Simulation summary

[transition-state theory on HSE06-D3(BJ)//r²SCAN+rVV10] bare a-Al2O3, bis(ethylbenzene)molybdenum adsorbed, 1.11 nm² periodic slab model (remark: not checked against measurements; crowded by its periodic images; includes a rearrangement of the surface; one patch of a glass that a learned potential made): Arrhenius E_des for intact molecular desorption at 250 °C = 1.74 eV, base-10 logarithm of the rate constant for desorption of the intact molecule in s⁻¹ at 150 °C = -1.7, base-10 logarithm of the rate constant for desorption of the intact molecule in s⁻¹ at 250 °C = 2.3, base-10 logarithm of the rate constant for desorption of the intact molecule in s⁻¹ at 350 °C = 5.0, base-10 logarithm of the rate constant for desorption of the intact molecule in s⁻¹ at 450 °C = 6.9
[transition-state theory on ωB97M-V//r²SCAN+rVV10] amorphous SiO2 surface bearing 4.1 OH groups per nm², Co(CO)3(NO) adsorbed, 1.45 nm² periodic slab model (remark: not checked against measurements; its electronic state is in doubt; one patch of a glass that a learned potential made; the slab has a lower form): Arrhenius E_des for intact molecular desorption at 250 °C = 0.58 eV, base-10 logarithm of the rate constant for desorption of the intact molecule in s⁻¹ at 150 °C = 10.6, base-10 logarithm of the rate constant for desorption of the intact molecule in s⁻¹ at 250 °C = 12.0, base-10 logarithm of the rate constant for desorption of the intact molecule in s⁻¹ at 350 °C = 12.9
[transition-state theory on rev-vdW-DF2//r²SCAN+rVV10] (110)-oriented W with a (2×1) superstructure of O in threefold hollows (one O per two surface W atoms), bis(ethylcyclopentadienyl)ruthenium adsorbed on a full inhibitor layer of (dimethylamino)trimethylsilane (bound by SiMe3(NMe2) → SiC3H9* + C2H6N*; 1.2 per nm²), less one molecule per cell,, 1.70 nm² periodic slab model (remark: not checked against measurements; with estimated vibrations): Arrhenius E_des for intact molecular desorption at 250 °C = 0.89 eV, base-10 logarithm of the rate constant for desorption of the intact molecule in s⁻¹ at 150 °C = 7.6, base-10 logarithm of the rate constant for desorption of the intact molecule in s⁻¹ at 250 °C = 9.6, base-10 logarithm of the rate constant for desorption of the intact molecule in s⁻¹ at 350 °C = 11.0
[transition-state theory on rev-vdW-DF2//r²SCAN+rVV10] amorphous HfO2 surface bearing 6.7 OH groups per nm², tetraisopropoxohafnium adsorbed on a full inhibitor layer of aniline (bound by aniline + OH* → C6H6N* + H2O; 4.2 per nm²), 1.19 nm² periodic slab model (remark: not checked against measurements; crowded by its periodic images; one patch of a glass that a learned potential made; with estimated vibrations): Arrhenius E_des for intact molecular desorption at 250 °C = 0.76 eV, base-10 logarithm of the rate constant for desorption of the intact molecule in s⁻¹ at 150 °C = 10.8, base-10 logarithm of the rate constant for desorption of the intact molecule in s⁻¹ at 250 °C = 12.5
[transition-state theory on rev-vdW-DF2//r²SCAN+rVV10] bare Ru(0001), RuO4 adsorbed on a full inhibitor layer of (dimethylamino)dimethyl(octyl)silane (bound by SiMe2(nOct)(NMe2) → SiC12H28N* + ½ H2; 1.9 per nm²), less one molecule per cell,, 1.57 nm² cell (remark: not checked against measurements; the reference layer relaxed to a lower form; with estimated vibrations): Arrhenius E_des for intact molecular desorption at 250 °C = 3.63 eV, base-10 logarithm of the rate constant for desorption of the intact molecule in s⁻¹ at 150 °C = -25.5, base-10 logarithm of the rate constant for desorption of the intact molecule in s⁻¹ at 250 °C = -17.2, base-10 logarithm of the rate constant for desorption of the intact molecule in s⁻¹ at 350 °C = -11.6
[transition-state theory on r²SCAN+rVV10] clean TiN(100) surface, MoO2Cl2 adsorbed on a full inhibitor layer of 2,2,6,6-tetramethyl-3,5-heptanedione (enol) (bound by Hthd → C11H19O2* + ½ H2; 1.7 per nm²), 1.78 nm² periodic slab model (remark: not checked against measurements; it binds more strongly between the inhibitors; its electronic state is in doubt; the adsorbed precursor is ionized, so this holds only at about one per cell; with estimated vibrations): Arrhenius E_des for intact molecular desorption at 400 °C = 1.38 eV, log10 of the frequency factor for molecular desorption in s⁻¹ at 400 °C = 16.4, base-10 logarithm of the rate constant for desorption of the intact molecule in s⁻¹ at 250 °C = 3.1, base-10 logarithm of the rate constant for desorption of the intact molecule in s⁻¹ at 400 °C = 6.1, base-10 logarithm of the rate constant for desorption of the intact molecule in s⁻¹ at 550 °C = 7.9
[transition-state theory on r²SCAN+rVV10] clean Mo(110) surface, (2,4-dimethylpentadienyl)(ethylcyclopentadienyl)ruthenium adsorbed, 1.12 nm² periodic slab model (remark: crowded by its periodic images; the adsorbed molecule has a nearly broken bond): Arrhenius E_des for intact molecular desorption at 250 °C = 4.12 eV, log10 of the frequency factor for molecular desorption in s⁻¹ at 250 °C = 18.8, base-10 logarithm of the rate constant for desorption of the intact molecule in s⁻¹ at 150 °C = -30.2, base-10 logarithm of the rate constant for desorption of the intact molecule in s⁻¹ at 250 °C = -20.8, base-10 logarithm of the rate constant for desorption of the intact molecule in s⁻¹ at 350 °C = -14.5, base-10 logarithm of the rate constant for desorption of the intact molecule in s⁻¹ at 450 °C = -9.9
[transition-state theory on r²SCAN+rVV10] amorphous Si3N4 with 4.3 NH2 and 4.3 NH per 100 Å² of surface, triisobutylaluminium adsorbed, 2.33 nm² periodic slab model (remark: not checked against measurements; one patch of a glass that a learned potential made; the slab has a lower form): Arrhenius E_des for intact molecular desorption at 250 °C = 1.88 eV, log10 of the frequency factor for molecular desorption in s⁻¹ at 250 °C = 20.0, base-10 logarithm of the rate constant for desorption of the intact molecule in s⁻¹ at 150 °C = -2.4, base-10 logarithm of the rate constant for desorption of the intact molecule in s⁻¹ at 250 °C = 1.9, base-10 logarithm of the rate constant for desorption of the intact molecule in s⁻¹ at 350 °C = 4.8, base-10 logarithm of the rate constant for desorption of the intact molecule in s⁻¹ at 450 °C = 6.9
[transition-state theory on r²SCAN+rVV10] amorphous InGaZnO4 surface bearing 6.9 OH groups per nm², bis(cyclopentadienyl)ruthenium adsorbed, 1.16 nm² periodic slab model (remark: not checked against measurements; one patch of a glass that a learned potential made; the slab has a lower form): Arrhenius E_des for intact molecular desorption at 250 °C = 0.90 eV, log10 of the frequency factor for molecular desorption in s⁻¹ at 250 °C = 16.5, base-10 logarithm of the rate constant for desorption of the intact molecule in s⁻¹ at 150 °C = 5.8, base-10 logarithm of the rate constant for desorption of the intact molecule in s⁻¹ at 250 °C = 7.9, base-10 logarithm of the rate constant for desorption of the intact molecule in s⁻¹ at 350 °C = 9.3, base-10 logarithm of the rate constant for desorption of the intact molecule in s⁻¹ at 450 °C = 10.2